First-principles data

At the r²SCAN level, In4NSb3 in No. 156 shows a lowest ω_opt(Γ) (< 0 if imaginary) of 25.33 1/cm.
According to HSE06, HgCu2GeSe2Te2 in No. 42 has a lowest ω_opt(Γ) (< 0 if imaginary) of 28.94 1/cm.
According to PBEsol, RaSrSTe in R3m has a lowest ω_opt(Γ) (< 0 if imaginary) of 68.00 1/cm, an orientationally averaged electronic relative permittivity εr,∞ of 5.692, a directionally averaged long-wavelength refractive index of 2.386 and a birefringence (ne − no) of -0.003.
At the PET-MAD-S 1.6 (machine-learned potential) level, Ga2In2Sb3As in No. 156 (-1.5% biaxial strain in the (0001) plane) shows a lowest ω_opt(Γ) (< 0 if imaginary) of 30.51 1/cm.
At the LDA level, ZrTe2 (zirconium ditelluride) in No. 166 shows a lowest ω_opt(Γ) (< 0 if imaginary) of 21.63 1/cm.
At the SevenNet-0 (machine-learned potential) level, Ge2BiSbSe5 in No. 8 shows a lowest ω_opt(Γ) (< 0 if imaginary) of -78.63 1/cm.
At the PBEsol level, Pt3VY2 in No. 166 shows a lowest ω_opt(Γ) (< 0 if imaginary) of 69.47 1/cm.
According to r²SCAN, CrBiF6 in No. 148 has a lowest ω_opt(Γ) (< 0 if imaginary) of 117.9 1/cm.
At the r²SCAN level, CuAgBa2 in No. 160 (-2% biaxial strain in the (11-20) plane) shows a lowest ω_opt(Γ) (< 0 if imaginary) of 44.14 1/cm.
At the r²SCAN level, GaTaHfC in No. 164 (-0.5% biaxial strain in the (11-20) plane) shows a lowest ω_opt(Γ) (< 0 if imaginary) of 59.81 1/cm.
According to rigid-ion Morse (force field), rock-salt calcium oxide in No. 225 (+3% uniaxial strain along [110], other dimensions held) has a lowest ω_opt(Γ) (< 0 if imaginary) of 339.2 1/cm.
At the r²SCAN level, HgCdMgTe3 in No. 8 shows a lowest ω_opt(Γ) (< 0 if imaginary) of 27.13 1/cm, a mean phonon thermal conductivity κph at a temperature of 300 K of 1.559 W m-1 K-1 and an isotropic average of the lattice thermal conductivity tensor at 300 K in the absence of isotopic disorder of 1.569 W m-1 K-1.
At the PET-OMat-S (machine-learned potential) level, Ni2Nb in No. 227 shows a lowest ω_opt(Γ) (< 0 if imaginary) of 90.31 1/cm.
At the PET-MAD-S 1.6 (machine-learned potential) level, Cd3BeTeS3 in No. 160 shows a lowest ω_opt(Γ) (< 0 if imaginary) of 47.38 1/cm.
According to MACE-MPA-0 (machine-learned potential), AgIn3P2Se2 in P-4m2 has a lowest ω_opt(Γ) (< 0 if imaginary) of 29.73 1/cm.
According to r²SCAN, Al5PBi2Sb2 in No. 160 (+1.6% biaxial strain in the (0001) plane, other dimensions held) has a lowest ω_opt(Γ) (< 0 if imaginary) of 31.43 1/cm.